Calculated properties

## Hf<sub>3</sub>Mo<sub>2</sub>C<sub>2</sub>N<sub>3</sub> (space group R3m), lattice parameters set to Hf<sub>3</sub>Cr<sub>2</sub>C<sub>2</sub>N<sub>3</sub> values
PBEsol results
average distance from each atom to its closest neighbor: 2.170 Å
average distance from the Mo site to its 6 nearest neighbors: 2.150 Å

## PtPdIn<sub>4</sub> (space group P4/mmm), lattice parameters set to PtPdSn<sub>4</sub> values
r²SCAN results
average distance from each atom to its closest neighbor: 2.810 Å
average distance from the In site to its 4 nearest neighbors: 2.810 Å

## Co<sub>2</sub>RuSi<sub>2</sub> (space group R3m), lattice parameters set to Co<sub>2</sub>NiSi<sub>2</sub> values
PBEsol results
average distance from each atom to its closest neighbor: 2.257 Å
average distance from the Ru site to its 14 nearest neighbors: 2.589 Å

## tetragonal scheelite LuNbO<sub>4</sub>, under biaxial strain of +2.4% in the (001) plane, other dimensions fixed
HSE06 results
average distance from each atom to its closest neighbor: 1.953 Å
shortest center-to-vertex distance in the Nb coordination polyhedron: 1.871 Å
longest Nb bond length in the first coordination shell: 1.871 Å